When substitutional rhenium on the cobalt site in TaCo2 (Fd-3m) (1/16 substitution) is calculated with DFT-PBEsol, the substitutional energy is 0.33 eV. We ran DFT (r2SCAN) on Ba substituting for K (8-fold site) in K2P3 (Fddd) (1 in 16) and found that its substitutional energy is -0.46 eV. We ran hybrid DFT (HSE06) on the (11-20) surface of ZnAlSbTe (R3m) (8.7 Å film) and found that its mean nearest-neighbour distance is 2.627 Å, its film thickness (nucleus to nucleus) is 7.192 Å and its min. internuclear distance is 2.609 Å. When Rb2MgCdF6 (P4/mmm) is calculated with DFT-PBEsol, the theoretical widest band gap in the vicinity of the Fermi level is 4.436 eV and the theoretical energy gap between occupied and unoccupied states is 4.436 eV. When Ba2CaNbO6 (C2/m) is calculated with DFT (LDA), the N(E) within ~0.2 eV of EF is 0.924 states/eV per atom. We ran DFT (r2SCAN) on a neutral cobalt monovacancy (site 2 of 3) in Co5Ga3 (Cmmm) (32-atom supercell) and found that its N(E) within ~0.4 eV of EF is 0.573 states/eV per atom, its spin polarisation near the Fermi level is -30.27 %, its net spin magnetization integrated over the cell is 22.93 μB and its maximum spin magnetic moment on a single atom is 2.178 μB. When substitutional vanadium on the titanium site in TiNi4Cu3 (Fmmm) (1/4 substitution) is calculated with DFT (r2SCAN), the substitutional energy is 0.84 eV. When a (100)-oriented film of Mg2LaZn2 (film thickness ~9 Å, plane indexed on the ordered lattice, Y replacing the outermost La atoms) is calculated with hybrid DFT (HSE06), the N(E) within ~0.2 eV of EF is 0.556 states/eV per atom. When a (100) film of RhPd4Ni4 (about 8 Å thick (on the ordered crystal's own axes), with Au for the outermost Ni) is calculated with DFT (r2SCAN), the magnetization M is 0.46 μB per atom. When substitutional chromium on the magnesium site (4-fold site) in dimagnesium silicate (Mg2SiO4) (Cmc21) (1/12 substitution) is calculated with DFT-PBEsol, the net spin magnetization integrated over the cell is 4 μB and the maximum spin magnetic moment on a single atom is 3.108 μB. When a neutral scandium-on-zinc antisite defect in Sc3Zn2Ga (P4/mmm) (pure-element reservoirs, 24-atom supercell) is calculated with DFT-PBEsol, the formation energy E_f is 1.75 eV. We ran hybrid DFT (HSE06) on a LiNbO3-type LiUO3(11-20) slab (thickness t = 8.1 Å) and found that its theoretical energy gap is 3.02 eV.